Simulation summary

revTPSS run on Mg4SnSiO8 (F-43m), neutral antisite Si on the Mg sublattice, 28-atom cell, from the pure elements (remark: doubtful: it includes the strain energy of another functional's geometry) finished: E_form = 3.9 eV
r²SCAN run on AlNbO4 (Pbcn) (remark: doubtful) finished: conduction-band effective mass = 1.05 mₑ
PBEsol run on In2Al3P4As (R3m) (remark: without LO-TO splitting) finished: highest phonon wavenumber at q = 0 (without LO–TO splitting) = 454 cm⁻¹
PBEsol run on corundum V2O3 (R-3c) (remark: doubtful) finished: N(E) within ~0.2 eV of E_F = 0.267 states/eV per atom, electron spin polarization in an energy window around E_F = 27.63 %